DFT results

## monoclinic ReO2F3 [P2_1/c], Cl at the O position (Cl_O) (site 2 of 2), substitution level 1/16
PBEsol0 results
remark: doubtful: the result may have an error that comes from the set-up or the analysis
highest spin magnetic moment among all atomic sites: 0.432 Bohr magnetons

## Ba2ZnO3 [C2/c], Na substituting for Ba (site 2 of 2), 1 in 8
MACE-MPA-0+D3(BJ) (machine-learned potential) results
substitution energy: 3.04 eV

## orthorhombic ZrRhPdAu [Pmmm], Ag at the Pd position (Ag_Pd), substitution level 1/8
HSE06 results
remark: doubtful: it includes the strain energy of another functional's geometry
substitution energy: 2.07 eV

## MgZn4Se5 [I-4], (100) surface, 9.0 Å film
LDA results
remark: doubtful: it includes the strain energy of another functional's geometry
E_surf: 0.88 J/m^2

## rhombohedral CdHgSeTe [R3m], neutral antisite Hg on the Cd sublattice (Hg_Cd), supercell size: 28 atoms
HSE06 results
calculated occupied-unoccupied gap: 0.071 eV

## tetragonal Sr2MgIn7 [P-4m2], neutral interstitial C (C_i), supercell size: 30 atoms
r²SCAN+SOC results
average DOS within approximately ±0.4 eV of the Fermi level: 0.302 states/eV per atom

## rhombohedral Ca3Cu4 [R-3], Fe at the Cu position (Fe_Cu) (site 1 of 3), substitution level 1/16
r²SCAN results
average DOS within approximately ±0.4 eV of the Fermi level: 0.434 states/eV per atom
spin polarization near EF: -2.90 %
total magnetic moment per cell: 2.071 Bohr magnetons
highest spin magnetic moment among all atomic sites: 2.801 Bohr magnetons

## SrCuInS3 [P21/m], (010) surface, 7.8 Å film
r²SCAN results
avg. NN distance rNN: 2.419 Å
z_max − z_min of the slab's atomic positions: 8.218 Å
shortest interatomic distance d_min: 2.135 Å

## Au5SiSb [P4/mmm], neutral Sb vacancy, 28-atom cell
PBEsol results
average DOS within approximately ±0.4 eV of the Fermi level: 0.308 states/eV per atom

## BeAg2GeTe4 [Fmm2]
BEEF-vdW results
average DOS within approximately ±0.4 eV of the Fermi level: 0.403 states/eV per atom

## InAlSb2 [R3m]
HSE06@PBE results
calculated Eg^dir: 0.967 eV

## tetragonal YSi2TaO8 [I-4m2]
MACE-MPA-0 (machine-learned potential) results
elastic stiffness c44: 76.46 GPa
Hill-averaged Poisson ratio: 0.307
polycrystalline longitudinal elastic wave velocity vl: 7.494 km s⁻¹
vt (polycrystal): 3.953 km s⁻¹
elastic Debye temperature θD: 584.3 K

## monoclinic Hg2AsCl2 [C2/m], neutral As vacancy (V_As) (site 2 of 2), supercell size: 40 atoms
HSEsol results
calculated occupied-unoccupied gap: 0.108 eV
highest spin magnetic moment among all atomic sites: 0.093 Bohr magnetons

## triclinic In2Ga7BN10 [P1]
PBEsol results
remark: doubtful: it relaxed to a cell whose proportions differ from the given one's by over 8%
average electron effective mass: 0.15 m_e

## tetragonal Cu8Ge(100) surface [I4/mmm], t_film = 15.3 Å
LDA results
vacuum work function: 4.68 eV

## tetragonal Cu2PSe4(101) surface [I-42m], t_film = 9.7 Å
r²SCAN results
average DOS within approximately ±0.2 eV of the Fermi level: 0.793 states/eV per atom

## Ag2PdSnF8 [P-1], (110) surface, 11.2 Å film
vdW-DF2 results
remark: doubtful: it includes the strain energy of another functional's geometry
E_surf: 0.15 J/m^2

## cubic Laves phase LaRh2
HSE06 results
average DOS within approximately ±0.4 eV of the Fermi level: 0.440 states/eV per atom

## monoclinic Y2Al3Si2 [C2/m], Hf at the Y position (Hf_Y), substitution level 1/8
HSE06 results
substitution energy: 0.69 eV

## thortveitite-type In2Si2O7, Hg at the In position (Hg_In), substitution level 1/6
PBEsol results
total magnetic moment per cell: 1 Bohr magnetons
highest spin magnetic moment among all atomic sites: 0.195 Bohr magnetons

## trigonal CsRbCd2P2(11-20) surface [P-3m1], t_film = 11.0 Å
HSE06 results
CBM depth below vacuum: 2.46 eV

## monoclinic Y2Rh2Zn(100) surface [C2/c], t_film = 9.5 Å
r²SCAN results
E_surf: 1.40 J/m^2

## monoclinic Cs2BaCd2Se4(010) surface [C2/m], t_film = 8.9 Å
HISS+SOC results
calculated energy gap: 2.21 eV

## 1T-VSe2, Al at the vanadium position (Al_V), substitution level 1/9
rVV10 results
average DOS within approximately ±0.4 eV of the Fermi level: 0.713 states/eV per atom
spin polarization near EF: 5.50 %
total magnetic moment per cell: 0.443 Bohr magnetons
highest spin magnetic moment among all atomic sites: 0.311 Bohr magnetons

## TiPd2 [I4/mmm], (001) surface, 12.9 Å film
r²SCAN results
calculated energy gap: 0.00 eV

## monoclinic Ta5Nb5W2 [C2/m], Zr at the Ta position (Zr_Ta) (next to 6 Nb, 6 Ta and 2 W), substitution level 1/15
r²SCAN results
average DOS within approximately ±0.4 eV of the Fermi level: 1.128 states/eV per atom

## rhombohedral Zr2B [R-3m], S at the B position (S_B), substitution level 1/8
BEEF-vdW results
average DOS within approximately ±0.4 eV of the Fermi level: 0.753 states/eV per atom

## Y2Cr2CSi2 [C2/m], Sb substituting for Si, 1 in 8
PBEsol results
average DOS within approximately ±0.4 eV of the Fermi level: 0.543 states/eV per atom

## monoclinic Na2MgZrSe4 [P2/m], neutral Se vacancy (V_Se) (next to 1 Mg, 3 Na and 2 Zr), supercell size: 32 atoms
HSE06 results
calculated largest spacing between adjacent energy levels near the Fermi level: 1.513 eV
calculated occupied-unoccupied gap: 0.640 eV

## monoclinic ZrNbS3Te [Cm]
r²SCAN+D3(BJ) results
lattice parameter along the a axis: 6.176 Å
b: 3.571 Å
c: 12.48 Å
ρ: 4.922 g/cm^3
avg. NN distance rNN: 2.571 Å
mean bond length at the Nb site for 6-fold coordination: 2.513 Å

## orthorhombic PdSn5 [Fmmm], Au at the Pd position (Au_Pd), substitution level 1/4
r²SCAN results
lattice parameter along the a axis: 9.402 Å
b: 9.461 Å
c: 13.91 Å
average nearest-neighbor distance at the 8-coordinate dopant site: 2.950 Å
volume change per atom: 1.454 %

## BaAl2Te4 [P4/nbm], (100) surface, 8.4 Å film
BLYP+D3 results
ionization energy: 5.15 eV